DFT results

| formula | space group | case | functional | cell volume per atom [Å^3/atom] |
|---|---|---|---|---|
| InNH2 | P3m1 | - | rev-vdW-DF2 | 13.1 |
| B3 beryllium sulfide | - | +2% (111) biaxial strain | r²SCAN+D3(BJ) | 14.8 |
| ReAlB4 | P6/mmm | - | MACE-MPA-0 (machine-learned potential) | 8.4 |
| SiGe7 | P-4m2 | -2% uniaxial strain along [110] | DFT (LDA) | 22.0 |
| Pb7S5SeTe | R3m | - | DFT-r2SCAN | 28.1 |
| RbMgAgTe2 | I-4m2 | uniaxial strain ε = +1% along [001] | SCAN | 31.9 |
| TaNb2P5 | Cmc21 | - | PET-OMat-S (machine-learned potential) | 19.0 |
| perovskite Ti3AlC | - | +2.4% (001) biaxial strain | DFT-HSE06 | 14.8 |
| La2Au | R-3m | - | PET-OMat-S (machine-learned potential) | 33.6 |
| Sc4SbTe4 | C2/m | -1% uniaxial strain along [001] | DFT-PBEsol | 26.4 |
| BaCdF4 | Cmc21 | - | PET-MAD-S 1.6 (machine-learned potential) | 17.0 |
| Mg4PdSn | I422 | - | DFT-HSE06 | 21.3 |
| Mo2WSe6 | Cm | at 0.5 GPa | HSE06+D3 | 19.9 |
| Mg2Cu3S4Te | R3m | - | DFT-PBEsol | 20.4 |
| Ga2S2Se | I41md | - | DFT-r2SCAN | 25.0 |
| ordered Sn0.375Si0.625 | I-42m | - | DFT-HSE06 | 25.1 |